{"compound": "trigonal Hf16Ta4TlC16Sb8", "space_group": "P-3m1", "system": "element: Sb", "method": "r2SCAN+rVV10", "difference between the highest and lowest ¹²¹Sb site isomer shifts [mm/s]": 0.38, "quadrupolar coupling at the ¹²¹Sb nucleus [mm/s]": 17.43}